Simulation summary

Within DFT (LDA), BaLiSH in P4/nmm is found to have a calculated band gap of 1.93 eV. Ga2BP3 in I-4m2 was studied in DFT (PBEsol), where its calculated band gap equals 0.52 eV. Hf3CuN4 in Pm-3m was studied in DFT (LDA), where its calculated band gap equals 0.00 eV. MnCu2SiSe4 in I-42m was studied in hybrid DFT (HSE06), where its calculated band gap equals 1.83 eV. Within r2SCAN+D3(BJ), TaCs2F4 in Fmmm is found to have a calculated band gap of 0.00 eV. Within r2SCAN+rVV10, ordered MgS0.25Se0.75 in Cm is found to have a calculated band gap of 3.33 eV. Within hybrid DFT (HSE06), Mo2Si in P4/nmm (on the lattice of Ti2Si) is found to have a calculated band gap of 0.00 eV. Within hybrid DFT (HSE06), AlB2N3 in P3m1 (-0.5% uniaxial strain along [11-20]) is found to have a calculated band gap of 4.36 eV. IrHf3Zr2 in R-3m (on the lattice of Zr2Ti3Ir) was studied in hybrid DFT (HSE06), where its calculated band gap equals 0.00 eV. Within r2SCAN+SOC, Cd4GeS5 in I4/mmm (on the lattice of Cd4SnS5) is found to have a calculated band gap of 0.00 eV. Within HSE06+D3(BJ), Al2Te3 in P3m1 is found to have a calculated band gap of 1.13 eV. In experiments on Al2Te3 (phase not stated), the band gap is 2.5 eV. CdLiSBr in P3m1 was studied in MN12-SX, where its calculated band gap equals 2.77 eV.